First-principles data

trigonal SiSbH (P3m1, trigonal) by rev-vdW-DF2 -> reciprocal of the direction-averaged inverse hole effective mass 0.220 m0, Hill shear modulus 15.53 GPa, isotropic Young's modulus in the Voigt–Reuss–Hill (VRH) scheme 37.29 GPa, stiffness matrix element C11 85.34 GPa, stiffness matrix element C12 19.66 GPa